PW6B95-D3(BJ)//ωB97X-D3(BJ) run on gas-phase abstraction Mo((CH3)3CN)2(N(CH3)2)2 + H → Mo(CH3C(CH2)(CH3)N)((CH3)3CN)(N(CH3)2)2 + H2 (remark: the same calculation in ωB97M-V missed its lab check on activation energies) finished: 298 K activation enthalpy for the doublet channel measured from the separated-reactant asymptote = 30.3 kJ/mol
RPBE run on rock-salt ZrN (space group Fm-3m), B migration by the interstitial mechanism, path: the lowest for long-range travel (remark: a rival form or path lies close; not checked against measurements) finished: ΔP_min, lowest principal value of the transition-state elastic dipole tensor less the orientational average of the ground-state one (P > 0 for expansion) = -10.0 eV, second-largest eigenvalue of the migration dipole tensor P_sad − ⟨Pgs⟩, ground state averaged over its orientations, positive sign for dilation = -0.6 eV, ΔP_max, largest principal elastic dipole of the transition state after subtracting the orientation-averaged ground-state dipole (positive for dilatation of the crystal) = 9.9 eV